Simulation summary

[harmonic transition-state theory on optB88-vdW//rev-vdW-DF2] elementary step HCOOH* → HCO* + OH* over Mo(110) at an (EtCp) precoverage of 2.3 per nm², 1.75 nm² cell (remark: the same calculation in rev-vdW-DF2 missed its lab check on clean surfaces' barriers): log10 kf(200 °C) in s⁻¹ = 9.2, log10 kf(300 °C) in s⁻¹ = 9.9, log10 kf(400 °C) in s⁻¹ = 10.4, log10(k_rev/s⁻¹) at 300 °C, per site at unit coverages = -2.0
[HSE06] rutile TiO2, ruthenium-on-titanium substitution (Ru_Ti), charge +3, spin 1/2, about Cs symmetry, nucleus: Ti with 6 O at 1.88 to 2.14 Å, 3.68 Å from the atom with the most spin, mean of 4 alike (remark: hardly checked against measurements for such a metal): A_iso(⁴⁷Ti) = -1.81 MHz, dipolar hyperfine constant T for ⁴⁷Ti (A∥ = a_iso + 2T) = -0.28 MHz
[HSE06] Si vacancy (V_Si) near the SiO2/4H-SiC(1-100) interface, 2.8 Å into the 4H-SiC from interface 1, at a site bonded to 4 C (remark: one site in one model; the defect moves or rebonds away from this site; this method missed its lab check): vertical (+2 → +1) level relative to the valence band maximum of 4H-SiC = 1.55 eV, E(q = +1, geometry of q = +2) − E(q = +1, relaxed geometry) = 0.40 eV, vertical (+1 → +2) level relative to the valence band maximum of 4H-SiC = 0.74 eV, E(q = +2, geometry of q = +1) − E(q = +2, relaxed geometry) = 0.41 eV, total mass-weighted displacement, +2/+1 = 0.9 amu^½ Å
[rev-vdW-DF2] hydroxylated α-cristobalite SiO2(101) (single silanols, 4.9 OH/nm²), band of the bend of CH bonded to two C and Ru (mixed with the C-C stretch of CH bonded to two C and Ru; the 4th highest in wavenumber of 6 such; 2 modes per cell) at the reacting site before the step O-Ru(C5H5)(CO)2* + H2O → O-Ru(OH)(CO)2* + CpH (earlier: RuCpEt(CO)2 binds at O-H and loses Et as C2H6), 1.6 nm² cell (remark: such values missed their lab check in r2SCAN+rVV10): intensity-weighted harmonic frequency ΣI_iω_i/ΣI_i = 1000 cm⁻¹